Calculated properties

Formula; Symmetry; System; Method; Density of states within about 0.2 eV of the Fermi level [states/eV per atom]; Energy relative to the unstrained cell [meV/atom]; Mean in-plane stress, positive in tension [GPa]
HfMoS2Te2; P3m1; +1.6% biaxial strain in the (0001) plane, other dimensions held; rev-vdW-DF2; 0.375; 4.612; 2.075